- PbSnSSe in R3m, rhombohedral: PET-OMAD-S (machine-learned potential) E<sub>form</sub> -0.29 eV per atom
- monoclinic NbO₈Ti₂W in P2/m, -1% (010) biaxial strain: DFT-PBEsol electronic density of states near the Fermi level (within about 0.4 eV) 0.508 states/eV per atom, ΔE vs. the undeformed cell 3.249 meV atom⁻¹, ⟨σ<sub>∥</sub>⟩ (tension positive) -4.128 GPa
- BaCaTi<sub>2</sub>O<sub>6</sub> in P4/mmm, tetragonal: DFT-r2SCAN (remark: doubtful) m<sub>h</sub>* (harmonic average over directions) 1.218 m0
- Mg<sub>2</sub>Cd<sub>2</sub>Se<sub>3</sub>Te in P3m1, trigonal: DFT-PBEsol effective mass of electrons 0.11 m0